Compound; Space group; Functional; Remark; Result
ordered MoBTe0.5Se2.5; P3m1; r²SCAN+D4; or more; m*e along the heaviest axis 50 m_e
PbBi2Nb2O9 (lead bismuth niobate); I4/mmm; DFT-r2SCAN; or more; "m*e along the heaviest axis 50 m_e; largest principal effective mass of holes 50 m_e"
ZnIn2ZrS5; P3m1; r²SCAN+rVV10; or more; "m*e along the heaviest axis 50 m_e; largest principal effective mass of holes 50 m_e"
YGeTe3; R-3; r²SCAN+D4; or more; m*e along the heaviest axis 50 m_e